Computed values

According to r²SCAN+rVV10, a wurtzite Al$_{0.67}$Sc$_{0.33}$N(0001) capacitor with short-circuited Mo(110) electrodes (8 cation planes thick, ordered alloy with zigzag chains of the rarer cation, bcc Mo strained to fit the film, abrupt single-domain model, with Ru in place of the metal of the electrode's first plane at its top interface, polarized toward the top interface) (remark: not checked against measurements; an electrode reconstructed) has a P$_{z}$(film center)/P$_{z}$(bulk) of 102 %.

At the transition-state theory on r²SCAN+rVV10 level, the reaction O-In(acac)2* + H2O → O-In(OH)(acac)* + Hacac (co-reactant's ligand exchange; following O-H* + In(acac)3 → O-In(acac)2* + Hacac; the grafted In is bonded to one O and one OH of the surface) on hydroxylated wurtzite ZnO(0001), with 5.6 bridging OH per nm² (1.08 nm² cell) (remark: this method missed its lab check on barriers; a lower path may exist; the polar slab has an unscreened field; the products lie above the transition state) shows a decadic logarithm of the rate per available site in 1/s, from the gas phase over the barrier, at 1 Torr and 200 °C of 2.9, a decadic logarithm of the rate per available site in 1/s, from the gas phase over the barrier, at 1 Torr and 300 °C of 2.7, a decadic logarithm of the rate per available site in 1/s, from the gas phase over the barrier, at 1 Torr and 400 °C of 2.5, a log10 k (s⁻¹) for barrier crossing starting from an intermediate, 100 °C of -0.2, a log10 k (s⁻¹) for barrier crossing starting from an intermediate, 200 °C of 2.7 and a log10 k (s⁻¹) for barrier crossing starting from an intermediate, 300 °C of 4.6.